Calculated properties

1. WNbS3Te (Pm), neutral Nb-on-W antisite defect (Nb_W), 36-atom host supercell: r²SCAN+D3(BJ) N(E) within ~0.4 eV of EF 0.463 states/eV per atom